Crystal; Case; Theory; Remark; Quadrupole coupling C_Q of ¹⁷O [MHz]
amorphous InGaZnO4; "O atom (bonded to 1 In and 2 Ga; 3.49 Å from the defect) at an O vacancy holding one H (charge -1; as H on metal; the missing O was bonded to 2 Ga and 1 Zn; nearest metals Ga at 1.9 Å, Zn at 2.5 Å, Ga at 2.9 Å, Ga at 3.1 Å and In at 3.6 Å)"; LAK on r2SCAN geometries; "such values missed their lab check; a learned potential made the glass; metals trap two of the electrons, and in HSE06 such forms are almost never as stable as charge +1; includes a lasting rearrangement of the glass"; 4.72